Calculated properties

1. non-crystalline SiO$_2$ with 4.1 surface OH groups per square nanometer, reaction O-H* + Mo(NtBu)2(NMe2)2 → O-Mo(NtBu)2(NMe2)* + HNMe2 (Mo(NtBu)2(NMe2)2 = bis(tert-butylimido)bis(dimethylamido)molybdenum) at a full inhibitor layer of acetic acid (bound by AcOH + OH* → C2H3O2* + H2O; 3.4 per nm²), less one molecule per cell,, surface cell area 1.45 nm², p = 10 Pa: transition-state theory on rev-vdW-DF2//r2SCAN+rVV10 (remark: not checked against measurements; an unconfirmed saddle; one patch of a glass that a learned potential made; the slab has a lower form; with estimated vibrations) base-10 logarithm of the unimolecular rate constant from the adsorbed state in s⁻¹ at 250 °C 12.6, log10 of the reverse rate constant in s⁻¹ at 250 °C 12.4, log10 of the reactive sticking probability at 250 °C -0.5